Relaxed structures from a DFT study of interstitial Li at the In core of the 90° Shockley partial in InP (F-43m)

They can include metastable forms and reference structures, such as a clean host or a free molecule. Learned potentials proposed many of the starting structures, and made any amorphous part.

The defect in the dipole's cell (In288LiP288, charge -1), relaxed in r2SCAN with forces of up to 0.11 eV/Å left:
577
Lattice="20.4103 -20.5032 0.021 22.9027 20.5032 -0.0398 0 0 16.707" pbc="T T T"
P 21.216 -17.52 0.018
In 23.6 -16.647 0.012
P 16.277 -14.092 0.017
In 18.693 -13.239 0.014
P 11.415 -10.665 0.028
P 18.672 -10.676 0.009
In 21.085 -9.822 0.004
P 21.134 -7.262 0.002
In 8.95 -6.368 0.021
In 30.699 -6.428 0.01
P 30.766 -3.874 -0.009
P 37.685 -3.917 -0.004
P 8.852 -3.804 0.019
In 3.969 -2.98 0.016
In 18.93 -2.986 -0.003
P 19.358 -0.452 -0.009
In 1.128 0.429 0.027
P 36.877 2.936 0.002
P 7.942 2.957 -0.008
P 22.07 2.992 -0.014
In 39.284 3.847 -0.015
In 17.381 3.907 -0.004
In 24.492 3.865 -0.018
P 17.44 6.447 0
P 24.6 6.422 -0.01
P 31.882 6.36 0.033
In 34.305 7.248 -0.002
In 19.835 7.289 -0.008
In 27.024 7.265 -0.004
P 12.65 9.798 -0.021
P 19.84 9.838 -0.002
P 27.054 9.829 -0.007
In 15.046 10.639 0.02
In 22.238 10.696 -0.011
In 29.474 10.685 0.008
P 22.185 13.252 -0.013
P 29.44 13.252 -0.011
In 17.387 14.044 -0.009
In 24.588 14.105 -0.017
P 24.463 16.662 -0.027
In 19.631 17.501 -0.024
P 3.559 -0.439 0.092
In 31.878 3.773 0.093
P 15.004 13.18 0.07
In 33.163 -3.053 0.236
In 14.585 0.6 0.189
P 33.911 -0.616 0.846
In 12.104 0.576 1.448
P 35.99 -0.597 1.797
P 12.751 -3.714 1.931
In 12.671 -6.298 2.034
P 30.022 -0.49 1.983
In 25.38 0.445 1.987
P 11.402 3.038 2.016
In 6.699 3.946 2.035
In 9.069 7.3 2.025
P 17.621 -17.508 2.106
In 20.024 -16.648 2.107
P 19.91 -14.092 2.1
P 27.083 -14.03 2.066
In 15.023 -13.27 2.106
In 22.31 -13.235 2.095
P 15.035 -10.686 2.099
P 22.283 -10.68 2.09
P 29.451 -10.669 2.072
In 31.864 -9.884 2.081
In 10.214 -9.763 2.119
In 17.459 -9.825 2.099
In 24.681 -9.816 2.088
P 31.848 -7.353 2.08
P 17.515 -7.257 2.102
P 24.718 -7.264 2.084
P 10.231 -7.172 2.107
In 19.941 -6.404 2.093
In 27.119 -6.415 2.079
P 27.22 -3.862 2.068
P 5.242 -3.795 2.116
P 20.095 -3.844 2.097
In 36.516 -3.098 2.101
In 22.52 -2.967 2.077
In 29.618 -3.026 2.074
In 15.281 -2.933 2.058
P 15.906 -0.443 2.123
P 22.935 -0.427 2.058
In 4.815 0.441 2.145
In 18.281 0.427 2.108
In 40.849 0.443 2.065
Li 9.086 1.957 2.147
P 4.374 2.981 2.08
P 18.506 2.984 2.081
P 25.707 2.992 2.057
In 35.545 3.708 2.093
In 28.17 3.819 2.062
In 13.803 3.942 2.058
In 20.903 3.859 2.08
P 35.506 6.316 2.074
P 21.006 6.416 2.081
P 28.244 6.391 2.077
P 13.832 6.472 2.079
In 30.679 7.239 2.125
In 16.245 7.266 2.088
In 23.41 7.284 2.081
P 16.242 9.808 2.105
P 23.44 9.845 2.08
P 30.705 9.825 2.095
In 18.634 10.67 2.087
In 25.852 10.704 2.081
P 18.581 13.22 2.088
P 25.82 13.269 2.075
In 20.968 14.089 2.076
In 28.236 14.139 2.082
P 20.838 16.642 2.063
In 23.223 17.51 2.057
P 22.852 20.057 2.059
In 34.23 -6.516 2.203
In 7.665 -2.896 2.151
P 33.035 2.875 2.228
P 7.299 -0.324 2.262
P 34.166 -3.988 2.355
In 32.355 0.387 2.608
P 12.311 -0.414 3.857
In 28.827 0.423 4.03
In 37.123 0.415 4.004
P 30.64 -4.062 4.145
In 11.646 -2.887 4.094
P 26.434 -0.437 4.127
P 39.608 -0.438 4.1
P 14.92 2.969 4.127
P 7.893 3.104 4.13
In 39.281 3.836 4.149
In 24.508 3.857 4.149
P 10.261 6.519 4.123
P 24.442 16.651 4.15
In 19.643 17.53 4.145
P 21.224 -17.519 4.194
In 23.611 -16.65 4.197
P 16.276 -14.102 4.189
P 23.503 -14.099 4.184
In 18.691 -13.246 4.187
In 25.892 -13.238 4.181
P 11.419 -10.678 4.198
P 18.675 -10.685 4.182
P 25.854 -10.692 4.175
In 28.251 -9.861 4.167
In 13.831 -9.77 4.177
In 21.086 -9.828 4.179
P 21.137 -7.271 4.175
P 28.249 -7.325 4.167
P 13.859 -7.182 4.154
In 30.663 -6.579 4.174
In 16.309 -6.367 4.185
In 23.542 -6.4 4.17
In 9.03 -6.241 4.198
P 37.703 -3.892 4.2
P 16.428 -3.802 4.191
P 23.681 -3.846 4.163
P 9.07 -3.626 4.208
In 3.94 -2.991 4.192
In 18.897 -2.967 4.178
In 26.089 -2.982 4.154
P 3.553 -0.444 4.174
P 19.353 -0.435 4.236
In 1.138 0.432 4.163
In 14.714 0.395 4.199
In 21.785 0.438 4.174
P 29.357 2.947 4.174
P 22.085 2.989 4.162
P 36.855 2.968 4.167
In 17.316 3.837 4.16
In 10.293 4.001 4.168
P 17.407 6.393 4.175
P 24.616 6.421 4.16
P 31.877 6.353 4.233
In 34.308 7.232 4.166
In 12.669 7.309 4.171
In 19.805 7.257 4.168
In 27.039 7.28 4.16
P 12.646 9.84 4.168
P 19.826 9.811 4.172
P 27.08 9.852 4.163
In 15.057 10.63 4.202
In 22.224 10.682 4.168
In 29.503 10.732 4.174
P 15.025 13.162 4.246
P 22.174 13.239 4.165
P 29.51 13.318 4.163
In 17.391 14.063 4.182
In 24.576 14.095 4.16
In 31.86 3.765 4.312
In 32.935 -3.108 4.434
In 8.336 0.541 4.533
P 32.246 -0.633 5.074
In 10.881 0.594 5.684
P 30.17 -0.636 5.937
In 29.582 -3.124 6.222
P 36.132 -0.482 6.155
In 40.842 0.431 6.18
In 25.35 0.46 6.243
P 11.445 3.044 6.196
P 25.689 3.005 6.248
In 20.891 3.843 6.245
In 13.839 3.872 6.233
In 28.136 3.854 6.237
P 13.84 6.423 6.239
In 9.066 7.296 6.234
In 23.405 7.267 6.247
P 25.799 13.24 6.246
In 28.213 14.096 6.245
P 20.839 16.654 6.238
In 23.225 17.524 6.239
P 22.879 20.074 6.217
P 17.603 -17.517 6.28
In 20.012 -16.66 6.283
P 19.901 -14.101 6.278
P 27.089 -14.069 6.271
In 15.065 -13.227 6.277
In 22.304 -13.246 6.276
P 15.05 -10.656 6.261
P 22.276 -10.689 6.271
P 29.451 -10.669 6.259
In 31.858 -9.864 6.283
In 10.216 -9.77 6.285
In 17.474 -9.816 6.269
In 24.673 -9.825 6.262
P 17.527 -7.255 6.259
P 24.705 -7.275 6.261
P 31.845 -7.331 6.286
P 10.231 -7.178 6.282
In 34.238 -6.51 6.349
In 19.95 -6.404 6.262
In 27.108 -6.445 6.259
In 12.671 -6.304 6.267
P 5.197 -3.853 6.271
P 27.185 -3.896 6.253
P 20.101 -3.849 6.255
P 12.743 -3.716 6.273
In 7.612 -2.959 6.278
In 22.525 -2.976 6.254
In 36.498 -3.022 6.271
In 15.25 -2.916 6.304
P 22.941 -0.438 6.258
In 4.591 0.43 6.312
In 18.118 0.434 6.308
P 4.384 2.988 6.262
P 18.481 2.979 6.253
In 35.632 3.836 6.284
In 6.752 3.888 6.273
P 20.998 6.404 6.253
P 28.233 6.417 6.257
P 35.553 6.403 6.259
In 16.238 7.257 6.267
In 30.668 7.263 6.3
P 16.243 9.801 6.288
P 23.432 9.827 6.253
P 30.7 9.842 6.269
In 18.636 10.661 6.261
In 25.844 10.679 6.251
P 18.59 13.209 6.261
In 20.97 14.099 6.252
P 34.182 -3.977 6.445
P 6.949 -0.473 6.383
P 15.655 -0.377 6.42
P 33.213 2.936 6.405
In 33.803 0.439 6.799
P 10.578 -0.441 8.04
In 29.118 0.429 8.163
In 37.342 0.39 8.216
In 25.893 -13.204 8.348
P 25.873 -10.658 8.348
In 28.274 -9.813 8.346
P 28.297 -7.266 8.349
P 13.893 -7.23 8.331
P 30.764 -3.876 8.345
P 37.684 -3.915 8.35
P 16.484 -3.843 8.348
P 23.688 -3.84 8.346
In 26.096 -2.957 8.335
In 11.275 -2.915 8.265
P 19.358 -0.451 8.343
P 26.622 -0.432 8.257
P 39.747 -0.447 8.303
In 21.764 0.443 8.327
P 7.941 2.978 8.328
P 22.07 2.992 8.338
P 29.392 2.974 8.301
P 15.008 3.108 8.34
In 39.283 3.847 8.339
In 10.296 3.905 8.293
In 17.384 3.907 8.348
In 24.492 3.864 8.335
P 10.259 6.447 8.304
P 24.599 6.421 8.343
In 12.661 7.262 8.327
In 19.836 7.289 8.345
In 27.024 7.263 8.349
P 12.65 9.798 8.333
P 27.053 9.827 8.346
In 22.238 10.695 8.342
P 29.439 13.247 8.343
P 22.183 13.25 8.34
In 17.387 14.045 8.345
In 24.586 14.102 8.337
P 24.458 16.658 8.326
In 19.63 17.501 8.329
P 21.223 -17.519 8.371
In 23.613 -16.653 8.374
P 16.277 -14.092 8.371
P 23.511 -14.096 8.361
In 18.693 -13.239 8.369
P 11.415 -10.668 8.379
P 18.672 -10.677 8.362
In 13.84 -9.803 8.357
In 21.085 -9.822 8.359
P 21.134 -7.263 8.357
In 8.951 -6.378 8.376
In 16.332 -6.398 8.353
In 23.544 -6.398 8.352
In 30.698 -6.43 8.364
P 8.857 -3.819 8.38
In 3.962 -2.983 8.371
In 18.929 -2.986 8.35
P 3.539 -0.443 8.441
In 1.115 0.429 8.379
In 8.195 0.402 8.413
P 36.876 2.936 8.356
In 31.878 3.772 8.446
P 17.444 6.448 8.354
P 31.881 6.359 8.386
In 34.305 7.246 8.351
P 19.841 9.838 8.352
In 15.046 10.639 8.375
In 29.473 10.681 8.361
P 15.004 13.181 8.423
In 33.16 -3.052 8.588
In 14.548 0.596 8.552
P 33.909 -0.617 9.197
In 12.064 0.594 9.823
P 35.99 -0.593 10.157
P 12.755 -3.721 10.285
P 30.022 -0.491 10.338
In 25.38 0.444 10.341
P 27.088 -14.06 10.421
In 22.315 -13.24 10.449
P 22.285 -10.684 10.444
P 29.451 -10.675 10.427
In 31.862 -9.886 10.435
In 24.684 -9.823 10.441
P 31.848 -7.355 10.434
P 24.719 -7.269 10.437
In 19.941 -6.404 10.446
In 27.118 -6.415 10.433
In 12.672 -6.303 10.387
P 27.219 -3.862 10.422
P 20.095 -3.844 10.45
In 22.52 -2.966 10.43
In 29.618 -3.027 10.428
In 15.281 -2.93 10.413
P 22.935 -0.427 10.411
In 40.844 0.443 10.418
P 4.396 2.979 10.433
P 11.43 3.037 10.374
P 18.509 2.984 10.434
P 25.706 2.992 10.411
In 35.545 3.707 10.447
In 28.169 3.817 10.416
In 6.754 3.9 10.392
In 13.791 3.949 10.402
In 20.904 3.858 10.433
P 35.506 6.315 10.428
P 21.005 6.414 10.435
P 28.243 6.389 10.43
P 13.844 6.479 10.433
In 9.067 7.292 10.384
In 16.25 7.272 10.442
In 23.409 7.281 10.434
P 23.436 9.84 10.434
P 30.704 9.822 10.448
In 18.636 10.673 10.441
In 25.848 10.696 10.434
P 18.581 13.222 10.442
P 25.811 13.258 10.429
In 20.967 14.089 10.429
In 28.226 14.122 10.435
P 20.835 16.642 10.416
In 23.219 17.509 10.411
P 22.843 20.056 10.412
P 17.623 -17.508 10.459
In 20.028 -16.649 10.46
P 19.912 -14.093 10.454
In 15.023 -13.27 10.46
P 15.034 -10.686 10.452
In 10.214 -9.77 10.472
In 17.459 -9.826 10.453
P 17.515 -7.258 10.455
P 10.233 -7.181 10.46
P 5.223 -3.818 10.468
In 36.517 -3.094 10.456
In 7.644 -2.924 10.502
P 15.905 -0.442 10.47
In 4.788 0.433 10.498
In 18.278 0.428 10.458
In 30.679 7.236 10.478
P 16.246 9.813 10.459
In 34.23 -6.516 10.556
P 7.241 -0.382 10.618
P 33.034 2.874 10.582
P 34.167 -3.988 10.707
In 32.356 0.386 10.96
P 12.323 -0.422 12.211
In 11.646 -2.89 12.443
In 28.827 0.423 12.384
In 37.129 0.415 12.356
P 21.23 -17.518 12.547
In 23.624 -16.657 12.544
P 16.276 -14.102 12.542
P 23.508 -14.105 12.538
In 25.9 -13.251 12.527
In 18.691 -13.246 12.539
P 18.676 -10.685 12.535
P 25.857 -10.701 12.528
In 28.251 -9.862 12.518
In 13.831 -9.772 12.531
In 21.087 -9.829 12.531
P 21.137 -7.271 12.528
P 28.249 -7.326 12.521
P 13.859 -7.184 12.509
In 30.663 -6.579 12.527
In 16.309 -6.368 12.539
In 23.542 -6.401 12.521
In 9.03 -6.25 12.549
P 30.641 -4.062 12.499
P 16.429 -3.803 12.544
P 23.681 -3.846 12.516
In 3.933 -2.995 12.544
In 18.896 -2.966 12.531
In 26.088 -2.982 12.508
P 3.531 -0.45 12.529
P 26.434 -0.437 12.481
P 39.613 -0.438 12.459
In 1.125 0.432 12.517
In 14.718 0.403 12.545
In 21.785 0.439 12.527
P 29.357 2.947 12.528
P 14.928 2.974 12.472
P 22.084 2.989 12.517
P 36.856 2.968 12.522
P 7.883 3.104 12.504
In 17.318 3.837 12.513
In 39.282 3.837 12.502
In 10.27 3.949 12.464
In 24.507 3.856 12.504
P 17.41 6.393 12.528
P 24.615 6.42 12.515
P 10.261 6.486 12.471
In 34.308 7.231 12.521
In 12.659 7.301 12.517
In 19.807 7.257 12.522
In 27.038 7.278 12.514
P 12.644 9.834 12.521
P 19.826 9.811 12.525
P 27.079 9.849 12.517
In 22.223 10.68 12.522
In 29.502 10.728 12.528
P 22.171 13.236 12.518
P 29.508 13.312 12.516
In 17.39 14.062 12.536
In 24.573 14.091 12.513
P 24.436 16.646 12.503
In 19.644 17.529 12.5
P 11.419 -10.679 12.553
P 37.703 -3.892 12.554
P 9.071 -3.642 12.55
P 19.354 -0.434 12.586
P 31.877 6.352 12.588
In 15.054 10.628 12.554
P 15.024 13.161 12.6
In 8.373 0.586 12.727
In 31.86 3.764 12.666
In 32.937 -3.108 12.787
P 32.249 -0.634 13.428
In 10.851 0.588 14.003
P 30.173 -0.635 14.291
P 36.137 -0.482 14.508
In 40.846 0.431 14.538
P 11.444 3.036 14.521
P 17.604 -17.516 14.633
In 20.013 -16.66 14.632
P 19.901 -14.101 14.631
P 27.088 -14.067 14.635
In 15.065 -13.227 14.63
In 22.304 -13.246 14.624
P 15.05 -10.656 14.616
P 22.276 -10.689 14.622
P 29.451 -10.672 14.609
In 31.857 -9.865 14.633
In 10.216 -9.77 14.64
In 17.474 -9.816 14.621
In 24.673 -9.824 14.609
P 17.527 -7.255 14.612
P 24.705 -7.274 14.613
P 31.845 -7.332 14.64
P 10.23 -7.178 14.638
In 19.95 -6.404 14.615
In 27.108 -6.444 14.611
In 12.67 -6.305 14.621
P 5.194 -3.856 14.622
P 27.186 -3.895 14.607
P 20.101 -3.849 14.608
P 12.742 -3.717 14.624
In 29.583 -3.123 14.575
In 7.609 -2.965 14.606
In 22.525 -2.976 14.607
In 36.5 -3.022 14.624
P 6.948 -0.476 14.598
P 22.94 -0.438 14.612
In 25.349 0.46 14.596
P 4.383 2.985 14.625
P 18.48 2.979 14.609
P 25.689 3.005 14.603
In 20.89 3.844 14.601
In 35.633 3.837 14.638
In 6.751 3.891 14.61
In 13.831 3.871 14.568
In 28.136 3.854 14.591
P 13.839 6.422 14.587
P 20.998 6.404 14.608
P 28.233 6.417 14.611
P 35.553 6.404 14.614
In 9.067 7.292 14.565
In 16.237 7.256 14.617
In 23.405 7.267 14.601
P 16.243 9.8 14.641
P 23.431 9.827 14.607
P 30.7 9.842 14.624
In 18.635 10.66 14.614
In 25.844 10.678 14.605
P 18.59 13.209 14.615
P 25.798 13.238 14.599
In 20.97 14.098 14.606
In 28.211 14.093 14.597
P 20.84 16.654 14.592
In 23.226 17.523 14.593
P 22.881 20.074 14.578
In 34.238 -6.511 14.702
In 15.249 -2.919 14.656
In 4.59 0.426 14.654
In 18.125 0.434 14.66
In 30.668 7.263 14.654
P 34.183 -3.977 14.798
P 15.662 -0.38 14.764
P 33.214 2.936 14.76
In 33.809 0.439 15.151
P 10.576 -0.431 16.383
In 29.117 0.43 16.516
In 11.273 -2.911 16.611
P 26.621 -0.432 16.611
In 8.143 0.32 16.63
In 37.345 0.392 16.567
In 10.307 3.927 16.593
P 23.508 -14.091 16.715
In 25.883 -13.188 16.694
P 25.871 -10.646 16.701
In 13.84 -9.802 16.711
In 28.275 -9.812 16.694
P 28.298 -7.265 16.701
P 13.892 -7.228 16.686
In 16.333 -6.398 16.706
In 23.543 -6.398 16.704
P 16.484 -3.843 16.7
P 23.688 -3.839 16.699
In 26.096 -2.957 16.688
P 39.748 -0.448 16.659
In 21.764 0.443 16.682
P 29.393 2.975 16.655
P 14.995 3.114 16.689
P 10.256 6.459 16.65
In 12.664 7.262 16.672
